crystal & space group & case & observed & functional & remark & ionization potential (IP) [eV] \\
\hline
SrTiN2 & - & (100) film, about 10 Å thick, with Zr for the outermost Ti & - & HISS+SOC & - & 3.59 \\
Zr₂TiS₆ & - & neutral sulfur vacancy (V_S) (next to 1 Ti and 2 Zr) in a sheet, 27 atoms/cell & - & HISS & doubtful & 6.35 \\
ZnMoF₆ & - & nanosheet & - & HISS & - & 8.79 \\
Tl2ZnSiTe4 & I-42m & (100) surface, 16.7 Å film & - & DFT-PBEsol & - & 5.19 \\
tetragonal SrHN (110) surface & I4mm & film 7.9 angstroms in thickness & - & rev-vdW-DF2 & doubtful: the cell's symmetry or starting geometry may have kept it from a lower structure & 2.38 \\
tetragonal Rb₂GeBr₂I₂ (001) surface & I4/mmm & film 9.1 angstroms in thickness & - & DFT-HSE06 & - & 5.05 \\
ZrS2I2 & - & Se substituting for I in a sheet, 1 in 12 & - & DFT-HSE06 & - & 6.68 \\
LiBaP & P-6m2 & (11-20) surface, 13.1 Å film & - & DFT-PBEsol & - & 2.72 \\
KCl2 & C2/m & (001) surface, 8.8 Å film & - & DFT-PBEsol & - & 7.11 \\
vacancy-ordered double perovskite cesium hafnium bromide (111) surface & Fm3̄m & film 18.7 angstroms in thickness & - & DFT-PBEsol & - & 6.22 \\
Cd4ZnS4Se & R3m & (11-20) surface, 8.2 Å film & - & DFT-PBEsol & - & 5.94 \\
trigonal BaAl₂Ti₂O₈ (101̄1) surface & P3̄ & film 4.1 angstroms in thickness & - & DFT-PBEsol & - & 6.51 \\
W2RuSe4 & P-1 & (001) surface, 13.4 Å film & - & DFT-PBEsol & - & 4.97 \\
trigonal KFeMo₂O₈ (101̄0) surface & P3̄m1 & film 4.9 angstroms in thickness & - & vdW-DF2 & doubtful & 5.31 \\
orthorhombic MgHgZnS₃ (010) surface & Imm2 & film 6.0 angstroms in thickness & - & DFT-PBEsol & - & 5.63 \\
tetragonal Pb₄SnTe₅ (110) surface & I4/mmm & film 9.6 angstroms in thickness & - & DFT-r2SCAN & - & 4.53 \\
orthorhombic SnSiGe₂ (110) surface & Imm2 & hydrogen-terminated film, 3.9 Å thick & - & DFT-PBEsol & - & 5.66 \\
orthorhombic PbN₃Br (010) surface & Pnma & film 8.4 angstroms in thickness & - & DFT-r2SCAN & - & 6.34 \\
AgAt & F-43m & (110) surface, 9.4 Å film & - & WC & - & 5.33 \\
trigonal Mg₂Al₂S₂Se₃ & P3̄m1 & nanosheet, 1-layer & - & r2SCAN+D3(BJ) & - & 5.05 \\
monoclinic Be₂HgZn₃S₆ (100) surface & C2 & film 11.1 angstroms in thickness & - & DFT-HSE06 & - & 6.69 \\
ScBiSb2Se6 & - & sheet & - & HSEsol & doubtful & 5.78 \\
monoclinic Hg₂Zn₃Se₃Te₂ (010) surface & Cm & film 6.3 angstroms in thickness & - & DFT-PBEsol & - & 5.31 \\
orthorhombic Cu₂GeS₃ (copper germanium sulfide) & Cmc2₁ & (010) surface plane, film 9.6 angstroms in thickness & - & HISS & - & 6.09 \\
tetragonal Pb₅SSe₂Te₂ (010) surface & I4mm & film 9.3 angstroms in thickness & - & GAM & - & 4.32 \\
monoclinic Sb₂SSeI₂ & Pm & nanosheet, N = 3 layers & - & PBEsol+D3(BJ) & doubtful & 5.43 \\
MoTe2 & P-6m2 & sheet, 4 layers & MoTe2 (P63/mmc): ionisation energy = 4.9 eV ((0001) face, photoemission) & EV93 & - & 4.44 \\
monoclinic In₅GaSe₃S₃ & Cm & nanosheet, 1-layer & - & HSE06+D3 & - & 6.56 \\
Tl₂HSBr & - & film, in (100) orientation,, about 12 Å thick, orientation given in the ordered crystal's axes, with potassium in place of the outermost thallium & - & HSEsol & - & 5.14 \\
monoclinic Sr₂VN₃ (001) surface & C2/c & film 18.3 angstroms in thickness & - & DFT (LDA) & - & 4.19 \\
hexagonal NaSe (sodium diselenide) & P6₃/mmc & (112̄0) surface plane, film 7.0 angstroms in thickness & - & HISS & - & 5.06 \\
SnHgS2 & P-3m1 & (10-10) surface, 12.6 Å film & - & AM05 & - & 4.94 \\